DFT results

Formula & Symmetry & Case & Method & Remark & Result \\
\hline
Sc4GeTe4 & C2/m & Bi_Te (4-fold site), 1 out of 24 & HSE06 & - & substitution energy 2.25 eV \\
Ti7WC6N2 & Pm & Mo substituting for Ti (site 1 of 7), 1 in 14 & PET-OMAD-S (machine-learned potential) & - & substitution energy 1.91 eV \\
η-carbide Nb3Cr3C & - & W_Nb, 1 out of 12 & HSE06 & - & substitution energy 0.62 eV \\
Nb4W3 & R-3m & - & r²SCAN & - & density of states within about 0.4 eV of the Fermi level 0.837 states/eV per atom \\
Zn3Mo2O9 & P2_1/m & P_O (site 5 of 7), 1 out of 36 & r2SCAN+D3(BJ) & - & net spin moment of the cell 1 μB; largest spin moment on one atom 0.427 μB \\
TaCrGe & P-62m & - & PBEsol & - & lowest optical phonon at the zone centre (negative if imaginary) 86.21 cm⁻¹ \\
WMo2Te6 & P-6m2 & - & r2SCAN+rVV10 & - & lattice constant a 3.544 Å; lattice constant c 22.06 Å \\
ZrTiTe4 & P2/m & neutral N_i, vs. pure elements, 48 atoms/cell & r2SCAN+D3(BJ) & - & defect formation energy 0.03 eV \\
PdAu2Sn2 & C2/c & - & PET-OMat-S (machine-learned potential) & - & energy of formation -0.24 eV per atom \\
Cu4Ni2InSn & Imma & - & r²SCAN & - & mean distance from In to its 12 nearest neighbours 2.687 Å \\
TaVMnOs & I4/mmm & - & LAK & - & density of states within about 0.4 eV of the Fermi level 0.735 states/eV per atom \\
Hf2In4Ga & P4/mbm & neutral Ga vacancy, 28-atom cell, from the pure elements & LDA & doubtful: it includes the strain energy of another functional's geometry & defect formation energy 2.51 eV \\
Ca2FeSbO6 & P21/c & Mn substituting for Fe, 1 in 4 & HSE06 & not the ground state & computed widest gap near the Fermi level 2.439 eV; computed gap between filled and empty levels 2.439 eV; net spin moment of the cell 19 μB; largest spin moment on one atom 4.188 μB \\
manganese monoboride (MnB) & I4_1/amd & Ni_Mn, 1 out of 16 & N12 & doubtful: it includes the strain energy of another functional's geometry & substitution energy 0.60 eV \\
CdMn2Br6 & - & nanosheet & HSE06 & - & ionization potential 7.26 eV \\
delafossite copper aluminum oxide & R-3m & Ni_Al, 1 out of 7 & r2SCAN-L & doubtful: it includes the strain energy of another functional's geometry & substitution energy 5.29 eV \\
HfNi6Zn & P-6m2 & - & r2SCAN+rVV10 & - & density of states within about 0.4 eV of the Fermi level 0.821 states/eV per atom; spin polarisation near the Fermi level -31.35 %; largest spin moment on one atom 0.201 μB \\
In3AlAs3Sb & Pmm2 & P_Sb, 1 out of 4 & r²SCAN & - & substitution energy -0.53 eV \\
Sc3InAl2N6 & P-3m1 & neutral In_Al, vs. pure elements, 48 atoms/cell & PET-OMat-S (machine-learned potential) & - & defect formation energy 3.36 eV \\
BaGa4 & I4/mmm & (100) surface, 11.3 Å film & r²SCAN & - & surface energy 0.76 J/m² \\
Rb2CuBr3 & Pnma & neutral V_Br (site 2 of 3), vs. pure elements, 48 atoms/cell & HSE06 & doubtful: it includes the strain energy of another functional's geometry & defect formation energy 4.45 eV \\
AgCuCdSnSe4 & I-4 & S_Se, 1 out of 20 & r²SCAN & - & substitution energy -0.13 eV \\
W6Ag & C2/m & (110) slab, 8.1-Å-thick slab & r²SCAN & - & work function 4.01 eV \\
YPd6Ga4 & P-6m2 & - & vdW-DF3-opt1 & - & density of states within about 0.4 eV of the Fermi level 0.410 states/eV per atom \\